Computed values

1. C22H30O4S2Si2 (space group P-1): r²SCAN+rVV10 shifted to the HSE06 gap Abbe's number 7.9
2. LiF3 (space group R-3m): r²SCAN shifted to the HSE06 gap Abbe's number 12
3. C22H26O4 (space group P-1): r²SCAN+rVV10 shifted to the HSE06 gap Abbe's number 12
4. rhombohedral NaN3: r²SCAN shifted to the HSE06 gap Abbe's number 31
5. C16H16N4O (space group P-1): r²SCAN+rVV10 shifted to the HSE06 gap Abbe's number 8.5
6. BaF3 (space group P21/m): r²SCAN shifted to the HSE06 gap Abbe's number 12
7. C15H8OCl4 (space group P1): r²SCAN+rVV10 shifted to the HSE06 gap Abbe's number 7.4
8. RbBr2F (space group P4/mmm): r²SCAN+rVV10 shifted to the HSE06 gap Abbe's number 15
9. C16H15N3O3S (space group P-1): r²SCAN+rVV10 shifted to the HSE06 gap Abbe's number 5.9
10. CsCl4F (space group C2/m): r²SCAN+rVV10 shifted to the HSE06 gap Abbe's number 18
11. CdLiF4 (space group P-1): r²SCAN shifted to the HSE06 gap Abbe's number 4.3
12. C20H18N2O8 (space group P-1): r²SCAN+rVV10 shifted to the HSE06 gap Abbe's number 9.6